crystal, symmetry, system, functional, remark, result
4H-CSi, -, "gallium on the carbon site (GaC), substitutional site 2b, coordination number 4 with Si ligands, mean bond length at the site 1.88 Å", r2SCAN, this charge state isn't settled, "distance from the Ga atom to its nearest neighbour, Si (charge +2) 2.24 Å; displacement of the Ga atom from the lattice site (charge +2) 0.01 Å; distance from the Ga atom to its nearest neighbour, Si (charge +1) 2.16 Å; displacement of the Ga atom from the lattice site (charge +1) 0.07 Å"
GeSi3, "P-4m2, No. 115", "gallium on the germanium site (GaGe), alloy with an ordered atomic arrangement", HSE06, -, "distance from the Ga atom to its nearest neighbour, Si (charge 0) 2.38 Å; displacement of the Ga atom from the lattice site (charge 0) 0.03 Å"